At the r2SCAN+rVV10 shifted to the HSE06 gap level, monoclinic TiRb$_3$Se$_3$ (C2/m) shows a computed absorption onset energy minus bandgap of 0.09 eV, a direct absorption onset at α = 10 μm⁻¹ of 3.37 eV, a direct contribution to the absorption coefficient at 589 nm of 1.6 per μm and a maximum theoretical PV efficiency for a 0.5-micrometer-thick absorber (direct absorption only) of 18.7 %.
According to r2SCAN+rVV10 shifted to the HSE06 gap, monoclinic Tb$_2$PrK$_3$Te$_6$ (C2/m) (remark: 4f levels left out) has a computed absorption onset energy minus bandgap of 0.86 eV, a direct absorption onset at α = 10 μm⁻¹ of 2.86 eV, a direct contribution to the absorption coefficient at 589 nm of 0.00 per μm and a maximum theoretical PV efficiency for a 0.5-micrometer-thick absorber (direct absorption only) of 5.3 %.